ωB97M-V/C-PCM//B3LYP-D4 run on aqueous Si–N cleavage of the SiF3-NHSiH3 cluster model of SiN_x with water as the reactant and H2SO4 as the promoter, 1 M pre-complexed etchant, +3 explicit H2O, associative route (remark: this method missed its lab check) finished: free energy of the fourth transition state (Si–O bond breaking with hydrogen transfer) with respect to the isolated reactants at 25 °C = 10.9 kJ mol⁻¹, ΔG of adduct intermediate IM4 with respect to the separate reactants at 25 °C = -11.3 kJ mol⁻¹
r2SCAN-D4/SMD//B3LYP-D4 run on W-O bond breaking by H3PO4(aq) in WO3 modeled as a WO2(OH)-OWO2OH cluster, 4 extra explicit H2O, [etchant] = 1 M, incoming ligand coordinates to the metal first (remark: this method missed its lab check; includes the metal's uptake of water; the metal may hold too few waters; forms with a further bridge, which can be much lower, were left out) finished: free energy of the W–O bond-breaking transition state TS4 relative to the isolated reactants at 25 °C = -13.6 kJ mol⁻¹, free energy of the product complex with respect to the isolated reactants at 25 °C = -36.8 kJ mol⁻¹
ωB97M-V/C-PCM//B3LYP-D4 run on the aqueous cleavage of the Si-Si bond of SiF3-SiH2PH2 (a cluster model of phosphorus-doped silicon) by HF2⁻, 3 further explicit waters, etchant at 1 mol/L, associative path (remark: this method missed its lab check; in ωB97M-V/SMD it lies below a neighboring minimum, so is no barrier from that side) finished: Gibbs free energy of the fourth transition state (2 H transfers) relative to the separated reactants at 25 °C = 21.4 kJ mol⁻¹
ωB97M-V/SMD//B3LYP-D4 run on the aqueous cleavage of the Si-O bond of SiF3-OH by water (helped by H3PO4), 3 further explicit waters, etchant at 1 mol/L, associative path (remark: this method missed its lab check) finished: free energy of the Si–O bond-breaking transition state TS4 relative to the isolated reactants at 25 °C = 27.5 kJ mol⁻¹, free energy of the product complex with respect to the isolated reactants at 25 °C = 10.0 kJ mol⁻¹
r2SCAN-D4/SMD//B3LYP-D4 run on combined attack of HF and H3O⁺ in water that cleaves the Ge–N bond of the oxidized germanium nitride surface model GeF3-NHGe(OH)3, 1 M pre-complexed etchant, +3 explicit H2O, associative route (remark: this method missed its lab check; no saddle was found, so a constrained structure stands in for it) finished: free energy of the Ge–N bond-breaking transition state TS4 relative to the isolated reactants at 25 °C = -22.6 kJ mol⁻¹
ωB97M-V/SMD//B3LYP-D4 run on the aqueous cleavage of the Si-O bond of Si(OH)2F-OSiH3 (a cluster model of SiO2) by water, 4 further explicit waters, in pure water, associative path (remark: this method missed its lab check) finished: free energy of the Si–O bond-breaking transition state TS4 relative to the isolated reactants at 25 °C = 52.7 kJ mol⁻¹, free energy of the product complex with respect to the isolated reactants at 25 °C = 26.9 kJ mol⁻¹
LC-ωPBE-D3(BJ)/SMD//B3LYP-D4 run on aqueous-phase Si–N bond breaking by H3PO4 in silicon nitride modeled by the Si(NH2)3-NH2 cluster, associative pathway, 4 additional explicit waters, etchant concentration 1 mol/L (remark: this method missed its lab check) finished: Gibbs free energy of TS4 (Si–O bond formation) relative to the separated reactants at 25 °C = -41.4 kJ mol⁻¹, ΔG of adduct intermediate IM4 with respect to the separate reactants at 25 °C = -111.7 kJ mol⁻¹, ΔG (separated reactants → TS5, H transfer, T = 25 °C) = -86.3 kJ mol⁻¹, free energy of intermediate 5 (adduct) at 25 °C with respect to the separated reactants = -142.9 kJ mol⁻¹, Gibbs free energy of TS6 (Si-N bond cleavage) relative to the separated reactants at 25 °C = -86.1 kJ mol⁻¹, free energy of the product complex with respect to the isolated reactants at 25 °C = -145.2 kJ mol⁻¹
ωB97M-V/SMD//B3LYP-D4 run on Si-N bond breaking by HF(aq) in SiCN modeled as a SiF3-NHSi(CH3)3 cluster, associative pathway, 3 additional explicit waters, etchant concentration 1 mol/L (remark: this method missed its lab check) finished: free energy of the fourth transition state (Si–N bond breaking with hydrogen transfer) with respect to the isolated reactants at 25 °C = 11.6 kJ mol⁻¹, free energy of the product complex with respect to the isolated reactants at 25 °C = -76.2 kJ mol⁻¹
r2SCAN-D4/SMD//B3LYP-D4 run on the aqueous cleavage of the Ta-O bond of TaO(OH)2-OTaO(OH)2 (a cluster model of Ta2O5) by HF2⁻, 6 further explicit waters, etchant at 1 mol/L, a path on which the metal first binds the new group (remark: this method missed its lab check; no saddle was found, so a constrained structure stands in for it; includes the metal's uptake of water; the metal may hold too few waters; forms with a further bridge, which can be much lower, were left out) finished: free energy of the Ta–O bond-breaking transition state TS4 relative to the isolated reactants at 25 °C = -101.0 kJ mol⁻¹
ωB97M-V/SMD//B3LYP-D4 run on aqueous Si-N bond scission in Si(NH2)2F-N(SiH3)2 (a cluster representing silicon nitride) by H3PO4 in the presence of H3O⁺, 1 M pre-complexed etchant, +3 explicit H2O, associative route (remark: this method missed its lab check; in ωB97M-V/SMD it lies below a neighboring minimum, so is no barrier from that side) finished: TS4 Gibbs energy ΔG referenced to the separate reactants at 25 °C (transfer of hydrogen) = -84.4 kJ mol⁻¹
r2SCAN-D4/SMD//B3LYP-D4 run on the aqueous cleavage of the Si-N bond of SiF3-NHSi(NH2)3 (a cluster model of silicon nitride) by HF with H3O⁺, 3 further explicit waters, etchant at 1 mol/L, its parts already together, associative path (remark: this method missed its lab check; in ωB97M-V/SMD it lies below a neighboring minimum, so is no barrier from that side) finished: TS4 Gibbs energy ΔG referenced to the separate reactants at 25 °C (transfer of hydrogen) = -93.2 kJ mol⁻¹
ωB97M-V/C-PCM//B3LYP-D4 run on H3PO4-promoted aqueous-phase hydrolysis of the Si-N linkage in the Si(NH2)3-NHBH2 cluster representing SiBN, associative pathway, 3 additional explicit waters, etchant concentration 1 mol/L (remark: this method missed its lab check) finished: relative Gibbs energy of transition state 4 with respect to the separated reactants, Si-O bond forming and H transfer, at 25 °C = 6.0 kJ mol⁻¹, ΔG of adduct intermediate IM4 with respect to the separate reactants at 25 °C = -76.7 kJ mol⁻¹, ΔG (separated reactants → TS5, H transfer, T = 25 °C) = 18.7 kJ mol⁻¹, free energy of intermediate 5 (adduct) at 25 °C with respect to the separated reactants = 14.8 kJ mol⁻¹, Gibbs free energy of TS6 (Si-N bond cleavage) relative to the separated reactants at 25 °C = 26.4 kJ mol⁻¹, free energy of the product complex with respect to the isolated reactants at 25 °C = -107.3 kJ mol⁻¹
r2SCAN-D4/SMD//B3LYP-D4 run on aqueous SiF3-OSi(OH)3 + HF2⁻ reaction (Si–O cleavage, SiO2 cluster model), associative pathway, 6 additional explicit waters, etchant concentration 1 mol/L (remark: this method missed its lab check) finished: free energy of the Si–O bond-breaking transition state TS4 relative to the isolated reactants at 25 °C = -23.7 kJ mol⁻¹, free energy of the product complex with respect to the isolated reactants at 25 °C = -49.4 kJ mol⁻¹
ωB97M-V/C-PCM//B3LYP-D4 run on aqueous cleavage of the Si-O bond of SiF3-OAl(OH)3⁻ (a cluster model of a silicate of Al) by water (helped by H3PO4), associative pathway, 3 additional explicit waters, etchant concentration 1 mol/L (remark: this method missed its lab check; in ωB97M-V/SMD it lies below a neighboring minimum, so is no barrier from that side; includes the metal's uptake of water; the metal may hold too few waters; forms with a further bridge, which can be much lower, were left out) finished: TS4 Gibbs energy ΔG referenced to the separate reactants at 25 °C (transfer of hydrogen) = -5.6 kJ mol⁻¹
ωB97M-V/C-PCM//B3LYP-D4 run on the aqueous cleavage of the Si-C bond of SiF3-CH2SiH3 (a cluster model of SiC or SiCO) by NH2O⁻, 3 further explicit waters, etchant at 1 mol/L, associative path (remark: this method missed its lab check) finished: TS4 Gibbs energy ΔG referenced to the separate reactants at 25 °C (transfer of hydrogen) = 62.8 kJ mol⁻¹, ΔG of adduct intermediate IM4 with respect to the separate reactants at 25 °C = -39.2 kJ mol⁻¹, Gibbs energy of the fifth transition state relative to the separated reactants (Si-C breaks and H transfer, 25 °C) = 34.2 kJ/mol, free energy of the product complex with respect to the isolated reactants at 25 °C = -145.2 kJ mol⁻¹
PBE0-D3(BJ)/SMD//B3LYP-D4 run on the aqueous cleavage of the Si-B bond of SiF3-BH3⁻ (a cluster model of boron-doped silicon) by OH⁻, 3 further explicit waters, etchant at 1 mol/L, associative path (remark: this method missed its lab check; in ωB97M-V/SMD it lies below a neighboring minimum, so is no barrier from that side; continuum solvation is poor at so high a charge) finished: free energy of the Si–B bond-breaking transition state TS4 relative to the isolated reactants at 25 °C = 13.9 kJ mol⁻¹
LC-ωPBE-D3(BJ)/SMD//B3LYP-D4 run on Ti–O bond-breaking step in the wet etching of TiO2 (modeled by the Ti(OH)3-OTi(OH)3 cluster) by aqueous HO2⁻ with retention of the etchant's O–O bond, 3 extra explicit H2O, [etchant] = 1 M, incoming ligand coordinates to the metal first (remark: this method missed its lab check; includes the metal's uptake of water; the metal may hold too few waters; forms with a further bridge, which can be much lower, were left out) finished: free energy of the Ti–O bond-breaking transition state TS4 relative to the isolated reactants at 25 °C = -33.0 kJ mol⁻¹
r2SCAN-D4/SMD//B3LYP-D4 run on aqueous SiF3-NHSi(CH3)3 + HF2⁻ reaction (Si–N cleavage, SiCN cluster model), associative pathway, 3 additional explicit waters, etchant concentration 1 mol/L (remark: this method missed its lab check) finished: free energy of the fourth transition state (Si–N bond breaking with hydrogen transfer) with respect to the isolated reactants at 25 °C = -19.3 kJ mol⁻¹, free energy of the product complex with respect to the isolated reactants at 25 °C = -89.3 kJ mol⁻¹
r2SCAN-D4/SMD//B3LYP-D4 run on the aqueous cleavage of the Si-N bond of SiF3-NHSiH3 (a cluster model of silicon nitride) by HF, 2 further explicit waters, etchant at 1 mol/L, associative path (remark: this method missed its lab check; no saddle was found, so a constrained structure stands in for it) finished: free energy of the Si–N bond-breaking transition state TS4 relative to the isolated reactants at 25 °C = -12.5 kJ mol⁻¹